Computed values

crystal & space group & functional & remark & result \\
\hline
K2Hg2Te2S & C2/m & r2SCAN+rVV10 & - & cell volume per atom 32.8 A^3/atom \\
Pd8Sb2Se & C2/m & DFT (r2SCAN) & - & Pd 4d projected DOS at the Fermi level (states/eV per Pd atom) 0.27; Sb 5s projected DOS at the Fermi level (states/eV per Sb atom) 0.083; Sb 5p projected DOS at the Fermi level (states/eV per Sb atom) 0.37; Se 4p projected DOS at the Fermi level (states/eV per Se atom) 0.47 \\
CdBaSb2 & I4/mmm, tetragonal & r2SCAN+rVV10 & metallic, and in good metals electrons carry most of the heat & B/G ratio 1.50; longitudinal wave speed cL 3.43 km/s; sound velocity vT (shear mode) 2.04 km/s; average sound velocity 2.26 km/s; Debye temperature 212 K; minimal lattice thermal conductivity (k_min) 0.42 W m⁻¹ K⁻¹ \\
Sc4C2As & Cmcm & DFT (r2SCAN) & - & Vzz at the C nucleus -0.40 ×10²¹ V/m²; EFG asymmetry parameter η at the C site 0.87; Vzz at the As nucleus -7.94 ×10²¹ V/m²; EFG asymmetry parameter η at the As site 0.13; unsigned quadrupole coupling constant (QCC) of As 59.7 MHz; As NQR frequency ν_NQR (highest line) 29.9 MHz \\
Ba3Sb4Se9 & P21/c & r2SCAN+rVV10 shifted to the HSE06 gap & - & zero-frequency electronic refractive index 3.06; high-frequency relative permittivity 9.36; n(589 nm) 4.14; birefringence in the long-wavelength limit 0.314; birefringence at a wavelength of 589 nm 1.332; direct-transition absorption onset at α = 1 × 10⁴ cm⁻¹ 1.51 eV \\
Na3RhCl6 & P-31c & r2SCAN shifted to the HSE06 gap & - & n⊥c (λ = 589 nm) 1.81; c-axis refractive index at 589 nm 1.83 \\
ScCu3 & Pmmn & DFT (r2SCAN) & - & first-neighbor distance r(Cu–Cu) 2.52 Å; nearest-neighbour Sc–Cu distance 2.68 Å \\
CuHoSi & P6_3/mmc, hexagonal & DFT (r2SCAN) & - & Ho 5d projected DOS at the Fermi level (states/eV per Ho atom) 0.69; Cu 3d projected DOS at the Fermi level (states/eV per Cu atom) 0.077; Si 3p projected DOS at the Fermi level (states/eV per Si atom) 0.16 \\
HfNiCl6 & P-31c, trigonal & r2SCAN+U+rVV10 & - & Néel temperature 4.1 K; magnetic ordering temperature in the mean-field approximation 4.8 K; paramagnetic Curie temperature θp -1.5 K; magnon energy bandwidth 1.5 meV \\
NH4Gd(C2O4)2·H2O & P2/c & r2SCAN+rVV10 & - & spin splitting between the valence band edges 0.02 eV; onset of opposite-spin states above the bottom of the conduction band 0.02 eV \\
Co3CuS8 & R-3, rhombohedral & DFT (r2SCAN) & - & mean atoms-in-molecules (AIM) basin volume for Cu 10.6 Å³; mean atoms-in-molecules (AIM) basin volume for Co 9.8 Å³; mean atoms-in-molecules (AIM) basin volume for S 16.7 Å³ \\
Ga3Pd4Ca2 & Cmce, orthorhombic & DFT (r2SCAN) & - & real part ε1 of the complex permittivity for 633 nm light -8.8; imaginary permittivity ε″ at 633 nm 14 \\
Zr2Hf3Mg2 & Cmmm, orthorhombic & DFT (r2SCAN) & - & formation enthalpy 0.06 eV per atom \\
Fe2CuSe4 & Fd-3m, cubic & DFT (r2SCAN) & - & Cu 3d projected DOS at the Fermi level (states/eV per Cu atom) 0.26; Fe 3d projected DOS at the Fermi level (states/eV per Fe atom) 1.17; Se 4p projected DOS at the Fermi level (states/eV per Se atom) 0.50 \\
CrPbAsO6 & P312, trigonal & r2SCAN+U & - & Vzz at the As nucleus 0.43 ×10²¹ V/m²; EFG asymmetry parameter η at the As site 0.00; unsigned quadrupole coupling constant (QCC) of As 3.26 MHz; As NQR frequency ν_NQR (highest line) 1.63 MHz; Vzz at the O nucleus -7.01 ×10²¹ V/m²; EFG asymmetry parameter η at the O site 0.79 \\
Sc4MnGa3 & R-3m & DFT (r2SCAN) & - & Sc 3d projected DOS at the Fermi level (states/eV per Sc atom) 0.85; Mn 3d projected DOS at the Fermi level (states/eV per Mn atom) 0.95; Ga 4s projected DOS at the Fermi level (states/eV per Ga atom) 0.020; Ga 4p projected DOS at the Fermi level (states/eV per Ga atom) 0.25 \\